Computed values

formula, symmetry, system, theory, remark, result
CH2/NiAl(110) with mixed Al/Ni termination, -, -, rev-vdW-DF2, this method missed its lab check, "formation energy (reference species: CH4(g), H2(g)) 1.48 eV"
interstitial H at the (112)[1-10] symmetric tilt grain boundary in θ-CuAl2, -, "most stable solute configuration, Γ = 1/0.83 atoms/nm²", r2SCAN, -, distance between the hydrogen solute and its closest aluminum neighbor 1.68 Å; V_Vor(H solute) 11.5 Å^3
reaction Al(CH3CH(CH2)CH3)3Cl* + CoCl* → Al(CH3CH(CH2)CH3)2Cl* + Co(CH3CH(CH2)CH3)Cl* on Al/Co-terminated CoAl(110), -, -, optB88-vdW//rev-vdW-DF2, the same calculation in rev-vdW-DF2 missed its lab check; the program warned about an electronic state; further bonds break past the saddle, barrier height from the separately adsorbed reactants 0.96 eV
N2 on Si-terminated h-MoSi2(10-11), -, -, rev-vdW-DF2, this method missed its lab check; the surface itself rearranges, "E_ads (negative if bound) -0.14 eV; formation energy (reference species: NH3(g), H2(g)) 1.54 eV"
melt-quenched amorphous InGaZnO4 (quench rate 3 K/ps), -, "Zn atom (bonded to 5 O; 3.29 Å from the defect) at an O vacancy holding one H (charge -1; as H on metal; the missing O was bonded to 2 Ga and 1 Zn; nearest metals Zn at 1.4 Å, Ga at 1.4 Å, Ga at 2.0 Å, Zn at 3.4 Å and Zn at 3.7 Å)", r2SCAN, "such values missed their lab check; a learned potential made the glass; it may ionize in a larger cell; metals trap two of the electrons, and in HSE06 such forms are almost never as stable as charge +1", zinc-67 quadrupolar coupling C_Q -32.8 MHz; EFG tensor asymmetry 0.40
interstitial N2 molecule in amorphous In-Ga-Zn oxide (In:Ga:Zn = 1:1:2), -, "EF = EC, N2 gas reference, site bordering a void, molecular N2 for q = 0, one N without metal bonds, the other with N–In bond length 2.57 Å", HSE06, a learned potential made the glass; not checked against measurements; without dispersion; one site in one model, "defect formation energy, q = 0 1.25 eV"
interstitial H atom near the interface of Al2O3 with Al0.25Ga0.75N(0001), -, "3.8 Å inside the amorphous Al2O3 from interface 1, where it meets the Ga face (0001) of Al0.25Ga0.75N, charge +1 geometry bonded to 1 O, charge -1 geometry bonded to 2 Al", HSE06, one site in one model; its depth differs with its charge, "total spin moment in charge state +1 0.00 μ_B; distance from the H atom to its nearest bonded neighbor, O, in the +1 charge state 0.955 Å; IAO atomic charge of H for the defect in charge state +1 0.38 e"
electron-impact fragmentation of TeCl(SH) gas into the positive ion TeCl⁺ and the negative ion SH⁻, -, -, r2SCAN-D4//ωB97X-D3(BJ), not checked against measurements, thermochemical reaction threshold ΔE(0 K) 8.81 eV
the reaction WO(CH3)F3* → WOF3* + CH3* on W(110), -, -, harmonic transition-state theory on r2SCAN+rVV10//rev-vdW-DF2, the same calculation in rev-vdW-DF2 missed its lab check on barriers, "log10 of the rate constant of the forward reaction in s⁻¹ at 200 °C 8.1; log10 of the rate constant of the forward reaction in s⁻¹ at 300 °C 9.1; log10 of the rate constant of the forward reaction in s⁻¹ at 400 °C 9.7; log10 of the reverse rate coefficient in s⁻¹ per surface site at 300 °C, for unit coverages of the reacting species -1.2"
"gallium zinc oxide (amorphous, 1 Ga per 1 Zn)", -, "Zn atom (with a share of the trapped electrons; neighbours O at 2.00, 2.09 and 2.10 Å; nearest metal Zn at 2.50 Å; 4.71 Å from the defect) at interstitial H (charge -1; as a hydroxyl; nearest metals Ga at 2.3 Å, Zn at 2.5 Å, Zn at 2.8 Å, Zn at 2.9 Å and Zn at 3.0 Å)", r2SCAN, "such values missed their lab check; a learned potential made the glass; metals trap two of the electrons, and in HSE06 such forms are almost never as stable as charge +1; includes a lasting rearrangement of the glass", zinc-67 quadrupolar coupling C_Q 19.3 MHz; EFG tensor asymmetry 0.74
gaseous bis(bis(trimethylsilyl)amido)tin (Sn(hmds)2), -, "Si atom (bonded to N and 3 C; one of 4 alike), isolated molecule", RPBE ΔSCF on r2SCAN+rVV10 geometries, -, vacuum-referenced Si 2p3/2 core-level binding energy calibrated against one experimental peak 105.48 eV; XPS chemical shift of Si 2p3/2 vs. Si bonded to 4 H in SiH4(g) -1.62 eV
"aqueous cleavage of the Si-O bond of SiH-O at a corner of the cage Si4O6, whose other corners bear H (a cluster model of hydrogen silsesquioxane) by H3PO4", -, "with 3 extra explicit water molecules and 1 M etchant, via an associative route", LC-ωPBE-D3(BJ)/SMD//B3LYP-D4, this method missed its lab check, ΔG‡ at 25 °C (maximum rise in G from the reactants or any prior minimum) 38.5 kJ mol⁻¹; common logarithm of the transition-state theory (TST) rate per bond per second in 1 molar etchant at 25 °C 6.1
wurtzite GaN with Sc on 4.17% of the cation sites, -, "stress-free, one quasi-random Ga46Sc2N48 cell, single domain", r2SCAN+rVV10, not checked against measurements, elastic stiffness C11 352 GPa; elastic stiffness C12 137 GPa; elastic stiffness C13 104 GPa; elastic stiffness C33 379 GPa; elastic stiffness C44 93 GPa
tetragonal SrTiO3, I4/mcm, "strontium–oxygen divacancy, charge +1, spin 1/2, on the O site with 4 Sr and 2 Ti at a mean 2.49 Å, about C1 symmetry, nucleus: Ti with 6 O at 1.80 to 2.30 Å, 2.3 Å from the atom with the most spin", DD-PBE0 on HSE06 geometries, this charge is never the stable one; some of the distortion may be the host's own, "isotropic hyperfine parameter a for ⁴⁷Ti 0.89 MHz; axial component of the ⁴⁷Ti hyperfine tensor, (A∥ − a_iso)/2 -0.35 MHz; ⁴⁷Ti quadrupolar coupling constant 25.9 MHz; net spin within the atom's Voronoi cell -0.005 electrons"
single Al adatom on the mixed Al/Li-terminated (111) surface of L1_2-Al3Li, -, "topmost atoms moved to the most favorable positions found, as-cut periodicity retained", r2SCAN + transition-state theory with r2SCAN vibrations, this method missed its lab check on pure metals' adatoms; its lowest form is Al on Li's site plus Li adatom; this form of the face wouldn't be stable in equilibrium, "log10[Dd (cm²/s)] across [10-1] at T = 300 °C -11.8; log10(δD_s / cm³ s⁻¹) at 100 °C across [10-1], stoichiometric crystal -29.6; log10(δD_s / cm³ s⁻¹) at 300 °C across [10-1], stoichiometric crystal -22.5; log10(δD_s / cm³ s⁻¹) at 400 °C across [10-1], stoichiometric crystal -20.6"
adsorbate-free Mo(110), -, "intact adsorbed imidazole, adsorption density 0.89 nm⁻²", r2SCAN on r2SCAN+rVV10 geometries, -, Φ_(surface+adsorbate) 3.82 eV
LiF(100), -, "reaction Li* + F* + H(Me2amd)(g) → Li vacancy + Li(Me2amd)(g) + HF(g) (Me2amd = N,N'-dimethylacetamidinate) at a top Li atom (originally bonded to 5 F), cell area 1.18 nm²", ωB97M-V//r2SCAN+rVV10, r2SCAN+rVV10 missed its lab check on which materials etch, ΔE_overall per atom removed 4.53 eV
hexagonal YPdAl, P-62m, r2SCAN structure, LAK + Boltzmann transport with a constant mean free path, the same calculation in r2SCAN missed its lab check; may not be converged; so anisotropic that a polycrystal's value can lie far from the mean, apparent Hall density at T = 295 K based on the magnitude of the average RH 19.8 ×10²² cm⁻³; Hall mobility μH at 295 K per nanometer of mean free path 0.243 cm²/Vs
Si(001)-(2×1):H at an in-plane strain of +1.5%, -, "reaction Si3H8(g) + H* → SiH3* + Si2H6(g) (exchange with a surface group; the molecule's Si atom gives one of its own H atoms to the leaving group, and takes the surface's) at a surface Si atom, surface supercell of 2.44 nm²", rev-vdW-DF2//r2SCAN+rVV10, not checked against measurements; the saddle covers only part of the step, "activation energy from the adsorbed state 1.80 eV; transition-state energy relative to the separated reactants 1.34 eV; ΔE‡_rev (adsorbed products) 1.85 eV; energetic span of the reaction path, desorption included (largest rise from any state to a later one) 1.80 eV"
amorphous 1:1:4 indium-gallium-zinc oxide, -, "O atom (neighbours Ga at 1.82 Å (which has 4 O), Zn at 1.95 Å (4 O), In at 2.16 Å (5 O)), non-defective cell, melt-quench realization 3, spectrum broadened by 1 eV, photon energies calibrated using the experimental ZnO peak", r2SCAN with half a core hole, such values missed their lab check; a learned potential made the glass, "photon energy at which the O K-edge absorption cross section first reaches 0.25 Mb 531.84 eV; center of gravity of the O K-edge absorption from 528 to 548 eV 538.78 eV; O K-edge XANES peak energy (peak 1 of 3) 536.2 eV; absorption peak position E_peak at the O K edge (peak 2 of 3) 542.4 eV; E_peak (O K-edge absorption, peak 3 of 3) 545.5 eV"
N-doped monoclinic Hf0.5Zr0.5O2 (P21/c) with N on 3.12% of anion sites and charge-compensating vacancies on 1.56% of O sites, -, "zero external stress, random alloy modelled by one Hf16Zr16O61N2 SQS", r2SCAN+rVV10, not checked against measurements, calculated band-gap energy (counting any defect levels) 3.99 eV
"boron-doped Hf0.5Zr0.5O2 in the polar Pca2_1 phase, B on 12.5% of cation sites with compensating V_O on 3.12% of O sites", -, "σ = 0, Hf14Zr14B4O62 SQS (one configuration), homogeneous P reversal through P4_2/nmc", HSE06 on r2SCAN+rVV10 geometries, "not checked against measurements; the tetragonal structure is no minimum here, so the path may pass by others", barrier height for polarization switching 102.6 meV per formula unit
(110)-oriented GaAs whose outermost Ga atoms each carry one OH and whose outermost As atoms each carry one H, -, surface Ga atom (bonded to O and 3 As; 1.4 Å below the surface's top heavy atom; one of 6 alike), HSE06 ΔSCF on r2SCAN+rVV10 geometries, "its lab check passed, but had no case like this; the surface is metastable, as it has a lower form", Ga 2p3/2 BE shift from the substrate signal 0.04 eV
"silicon-doped rocksalt AlN, dopant site fraction 6.25%, compensating cation-vacancy site fraction 2.08%", -, "zero external stress, random alloy modelled by one Al44Si3N48 SQS", r2SCAN+rVV10, this method missed its lab check, energy relative to the wurtzite phase 301.5 meV per formula unit